Calculated properties

| Formula | Space group | Case | Functional | Remark | Result |
|---|---|---|---|---|---|
| KNa3Al4Te6 | C2/m | - | HSE06 | - | computed direct band gap 2.43 eV; computed Eg (with SOC) 2.29 eV |
| Cu2ZnGeTe3S | P1 | neutral Cu vacancy, Cu-rich | r2SCAN | - | formation enthalpy 0.19 eV |
| Fe6Ga2Al | Cm | - | r2SCAN | - | theoretical density 7.45 g/cm3; formation energy with respect to competing phases 16 meV per atom; atomization energy per atom 4.28 eV atom⁻¹; electronic DOS g(EF) 0.37 per eV per atom |
| Heusler Ni2NbGa | Fm-3m | (311) surface, no spin | r2SCAN+rVV10 | - | surface energy σ 2.53 J/m^2 |
| copper titanium vanadium oxide (CuTi4V7O28) | P1 | - | r2SCAN | the magnetic order is undecided | total magnetic moment per atom 0.10 μB per atom |
| double perovskite PtMgLa2O6 | - | - | HSE06 | - | computed direct band gap 3.90 eV |
| indium rhenium oxide (In6ReO12) | R-3 | - | HSE06 | - | formation energy per atom -1.57 eV atom⁻¹ |
| AgRu(SO4)2 | C2/m | - | r2SCAN | - | volume 12.7 Å3/atom |